DFT results

rev-vdW-DF2 predicts that SnNbS2Se2 (C2/m) has a heat of formation of -0.7 eV per atom.

DFT (LDA) predicts that palladium chromium oxide (PdCrO4) (I41md) (remark: doubtful: it includes the strain energy of another functional's geometry) has a heat of formation of -1.5 eV per atom.

DFT (LDA) predicts that intermetallic Ca4ZnAl (P4/mmm) (remark: doubtful: it includes the strain energy of another functional's geometry) has a heat of formation of -0.2 eV per atom.

r²SCAN+D3(BJ)-ATM gives Mo3Ge2Si4 (I4/mmm) a heat of formation of -0.4 eV per atom.